DFT results

SSeW (R3m), (0001) plane strained biaxially by +1% by PBEsol on HSE06 bands+SOC => electron drift mobility at room temperature, perpendicular to the strain plane 23.03 cm²/(V s), direction-averaged hole drift mobility at room temperature 452.6 cm²/(V s), in-plane averaged hole mobility μh (strained plane, T = 300 K) 559.6 cm²/(V s), hole mobility μh normal to the plane of strain at room temperature 238.4 cm²/(V s)